Calculated properties

We ran HSE06 on Sc2YAl2N5 (R3m) (remark: without LO-TO splitting) and found that its ω_max(Γ) is 737 cm-1.

When Zr2WS2Se4 (P3m1) is calculated with rVV10, the bulk modulus B0 is 39 GPa.

We ran r2SCAN+SOC on tetragonal PdBr₄ (No. 109) and found that its average DOS within approximately ±0.2 eV of the Fermi level is 0.917 states/eV per atom.

We ran PBEsol on tetragonal LaYV₂O₈ (No. 119) and found that its ΔEf is -3.10 eV per atom.

When orthorhombic TaW₃ (No. 71) ((001)-plane biaxial strain: +2%) is calculated with PBEsol, the volume per atom is 16.4 Å3/atom.

We ran PBEsol on Ti2GeO (R-3m) and found that its lowest Γ-point phonon frequency excluding acoustic modes (imaginary reported as negative) is 104.0 cm-1.

We ran PBEsol on tetragonal CoPtSi₄ (No. 123) (under 12 GPa pressure) and found that its phonon contribution to the basal-plane electrical resistivity at room temperature is 11.73 μΩ-cm, its 300 K lattice-scattering resistivity along c is 15.50 μΩ-cm, its electron-phonon mass enhancement parameter λ is 0.325 and its electron mean free path at room temperature is 13.46 nm.

We ran PBEsol on rhombohedral ZnIn₄P₄S (No. 160) (remark: without LO-TO splitting) and found that its ω_max(Γ) is 354 cm-1.

We ran r2SCAN on cubic MgInGa₄S₈ (No. 216) (-1% uniaxial deformation along [111]) and found that its volume per atom is 20.0 Å3/atom.

When tetragonal ZrPd (No. 129) is calculated with PET-OMat-S (machine-learned potential), the elastic stiffness constant C44 is 43.34 GPa and the νH is 0.337.

When hexagonal Ni₂SnSb (No. 187) is calculated with r2SCAN, the phonon contribution to the basal-plane electrical resistivity at room temperature is 6.330 μΩ-cm, the 300 K lattice-scattering resistivity along c is 14.58 μΩ-cm, the electron-phonon mass enhancement parameter λ is 0.265 and the electron mean free path at room temperature is 13.42 nm.

We ran HISS on hexagonal YPd₂Al₃ (No. 191) ((101̄0)-plane biaxial strain: -1.5%) and found that its lowest Γ-point phonon frequency excluding acoustic modes (imaginary reported as negative) is 134.5 cm-1.